DFT results

An O atom (bonded to 3 Al at 1.78 to 1.83 Å; 2.6 Å from the defect's centre; 2.3 Å into the amorphous Al2O3 from the interface) at an O vacancy (charge 0; at the interface) in a stack of orthorhombic-phase (100) Hf0.5Zr0.5O2 on top of a-Al2O3 was studied in HSE06 ΔSCF (remark: atoms' shifts narrowly missed their lab check; one small model of the interface; the alloy is an ordered stand-in; includes this model's interface dipole), where its O 1s CLS referenced to the mean line inside the orthorhombic Hf0.5Zr0.5O2 without the defect equals 0.52 eV.
An O atom (neighbours Zn at 1.89 Å (which has 3 O), Zn at 1.96 Å (4 O), Zn at 2.00 Å (4 O), Zn at 2.04 Å (4 O); 2.74 Å from the defect) at an O vacancy (charge +2; the missing O was bonded to 1 In and 3 Zn; nearest metals Zn at 2.0 Å, Zn at 2.5 Å, In at 2.5 Å, Zn at 2.9 Å and Zn at 3.2 Å) in low-density non-crystalline InGaZnO4 (mass density 4.75 g/cm³) was studied in r²SCAN ΔSCF (remark: not checked against measurements; a learned potential made the glass; without the cell's charged background, about 0.2 eV higher per unit of positive charge), where its O 1s BE shift vs. mean O BE of the defect-free film equals 0.11 eV.
An O atom (bonded to 3 Ti at 2.06 to 2.54 Å and 2 Hf at 2.17 to 2.27 Å; 2.6 Å from the defect's centre; 1.5 Å outside the electrode's outer plane that the polarization points away from) at interstitial H (1.8 Å into the orthorhombic Hf0.5Zr0.5O2 from the electrode's outer plane that the polarization points away from) in a stack of Hf0.5Zr0.5O2 (orthorhombic) between TiN(111) contacts was studied in PBEsol ΔSCF on r²SCAN geometries (remark: atoms' shifts narrowly missed their lab check; one small model of the interface; the stack's own moments are left out; the shift's zero is unsure by a few tenths of an eV), where its chemical shift of the O 1s line relative to its mean in defect-free orthorhombic Hf0.5Zr0.5O2 3 to 5.5 Å from the metal equals -0.35 eV, its initial-state part of the O 1s shift (relative to the mean line 3 to 5.5 Å from the metal in the orthorhombic Hf0.5Zr0.5O2 without the defect) equals 0.20 eV and its final-state (screening) part of the O 1s shift (relative to the mean line 3 to 5.5 Å from the metal in the orthorhombic Hf0.5Zr0.5O2 without the defect) equals -0.55 eV.
Within HSE06 ΔSCF on r²SCAN+rVV10 geometries, an O atom (in a molecule with no bond to the surface; bonded to C and Si; accepting 2 H bonds from O) of intact adsorbed SiMe3(OMe) on hydroxylated α-Al2O3(0001) termination with 15.3 μ-OH/nm² (coverage 0.73 per nm²) (remark: not checked against measurements) is found to have a core-level O 1s binding-energy shift (relative to O bonded to C and Si in gaseous SiMe3(OMe)) of -0.59 eV.
An O atom (of a hydroxyl; neighbours Zn at 2.05 Å (which has 4 O), Zn at 2.12 Å (5 O), Zn at 2.13 Å (5 O); H at 0.965 Å; 0.97 Å from the defect) at interstitial H (charge -1; as a hydroxyl; nearest metals Zn at 2.5 Å, Zn at 2.5 Å, In at 2.7 Å, Zn at 2.7 Å and Zn at 2.8 Å) in amorphous In-Ga-Zn oxide (In:Ga:Zn = 1:1:4) was studied in LAK ΔSCF on r²SCAN geometries (remark: a learned potential made the glass; metals trap two of the electrons, and in HSE06 such forms are almost never as stable as charge +1; includes a lasting rearrangement of the glass; without the cell's charged background, about 0.2 eV higher per unit of positive charge), where its O 1s BE shift vs. mean O BE of the defect-free film equals 1.23 eV.
Within PBEsol ΔSCF on r²SCAN geometries, the Si–vacancy complex (Si_La–V_O) in hexagonal lanthanum oxide (P-3m1, trigonal) (charge +3, on the O site with 6 La at 2.73 Å and the O site with 4 La at 2.37 to 2.45 Å, atom: O with 1 Si at 1.66 Å and 3 La at 2.57 to 3.16 Å, 1.7 Å from the defect) (remark: such values missed their lab check) is found to have a ΔEB(O 1s) relative to the same site in the perfect lattice of 1.22 eV and a ΔEB(O 1s) relative to the perfect-crystal O site average of 1.34 eV.
Within HSE06 ΔSCF on r²SCAN geometries, the Sr–Cu complex (Sr_Hf–Cu_i) in monoclinic hafnium oxide (P2_1/c, monoclinic) (charge +1, atom: O with 1 Cu at 1.83 Å, 2 Hf at 2.07 to 2.25 Å and 1 Sr at 2.37 Å, 1.8 Å from the defect) (remark: such values missed their lab check) is found to have a ΔEB(O 1s) relative to the same site in the perfect lattice of 0.73 eV and a ΔEB(O 1s) relative to the perfect-crystal O site average of 0.47 eV.
An O atom (bonded to 3 Al at 1.81 to 1.88 Å; 1.8 Å from the defect's centre; 3.6 Å into the amorphous Al2O3 from the interface) at an O vacancy (charge +2; 5.2 Å into the amorphous Al2O3 from the interface) in a stack of amorphous SiO2 with an amorphous Al2O3 overlayer was studied in r²SCAN ΔSCF on HSE06 geometries (remark: atoms' shifts narrowly missed their lab check; one small model of the interface; includes a wider rearrangement of the stack), where its defect-induced shift in the O 1s binding energy of the same atom equals 0.94 eV.